DFT results

| Compound | Space group | Case | Method | Remark | Result |
|---|---|---|---|---|---|
| Mn1 Ni5 | Cmmm | - | LDA | - | density of states within about 0.2 eV of the Fermi energy 1.132 states/eV per atom; spin polarisation near the Fermi level -45.37 %; maximum site-projected spin moment 3.431 Bohr magnetons |
| Rh2PtInB | P4/mmm | - | r2SCAN+rVV10 | doubtful: the average over energy may be far from the value at the Fermi level itself, and can even change the other way | density of states within about 0.2 eV of the Fermi energy 0.155 states/eV per atom |
| C1 Mg1 Y3 | Pm3̄m | uniaxial [110] strain of +3% | HISS+SOC | - | density of states within about 0.2 eV of the Fermi energy 0.759 states/eV per atom; total energy per atom referenced to zero strain 8.610 meV per atom; uniaxial normal stress (compression negative) 3.548 GPa |
| TaNb3AsBi3 | Pmm2 | +2.4% uniaxial strain along [010], other dimensions held | optB86b-vdW | - | density of states within about 0.2 eV of the Fermi energy 0.320 states/eV per atom |
| Ir1 Pd1 | P6̄m2 | - | r²SCAN | - | density of states within about 0.2 eV of the Fermi energy 1.685 states/eV per atom; ⟨vF⟩ 3.007 10⁵ m/s; G_VRH 77.97 GPa; Young's modulus E in the Hill approximation 213.8 GPa; c11 434.2 GPa; c12 221.7 GPa |
| Ga1 Nb6 Pt1 | Pm3̄ | using the Mo₆PtGa cell parameters | LDA | - | density of states within about 0.2 eV of the Fermi energy 1.331 states/eV per atom |
| Sc3 Y1 | P6₃/mmc | - | GGA-PBEsol | - | density of states within about 0.2 eV of the Fermi energy 1.968 states/eV per atom |
| layered perovskite Sr₂VO₄ | - | - | GGA-PBEsol | - | density of states within about 0.2 eV of the Fermi energy 0.324 states/eV per atom; spin polarisation near the Fermi level 82.46 %; maximum site-projected spin moment 0.632 Bohr magnetons |
| Pt2CuB | P-3m1 | on the lattice of Pt2AgB | mBEEF | - | density of states within about 0.2 eV of the Fermi energy 0.254 states/eV per atom; ⟨vF⟩ 6.459 10⁵ m/s |
| alpha-WP₂ | - | +5.4% shear deformation between [100] and [010] | GGA-PBEsol | - | density of states within about 0.2 eV of the Fermi energy 0.271 states/eV per atom; orientationally averaged unscreened plasma frequency 2.772 eV; bulk resistivity × MFP, directional mean 28.42 10⁻¹⁶ Ω m²; total energy per atom referenced to zero strain 15.71 meV per atom; σ_shear 6.471 GPa |
| NiSbSe | Pmn21 | on the lattice of CuSbSe | GGA-PBEsol | - | density of states within about 0.2 eV of the Fermi energy 0.622 states/eV per atom; orientationally averaged unscreened plasma frequency 4.070 eV; bulk resistivity × MFP, directional mean 13.82 10⁻¹⁶ Ω m² |
| B1 In2 N1 Sb2 | Cm | - | SCAN+rVV10 | - | density of states within about 0.2 eV of the Fermi energy 0.178 states/eV per atom |
| Al1 Mn1 Os1 | P4/nmm | uniaxial [100] strain of +2% | HLE17 | - | density of states within about 0.2 eV of the Fermi energy 0.988 states/eV per atom |
| Mo1 Ta2 V3 | R3̄m | - | revTPSS | - | density of states within about 0.2 eV of the Fermi energy 0.552 states/eV per atom |
| D019 YAl₃ | P6₃/mmc | - | r2SCAN+SOC | doubtful | density of states within about 0.2 eV of the Fermi energy 0.281 states/eV per atom |
| Ge1 Mg2 Si1 Sr2 | P4mm | - | GGA-PBEsol | - | density of states within about 0.2 eV of the Fermi energy 0.106 states/eV per atom |